* Rb<sub>3</sub>PdH<sub>3</sub> (rubidium palladium hydride) (P4/mbm, #127): r²SCAN formation energy -0.27 eV/atom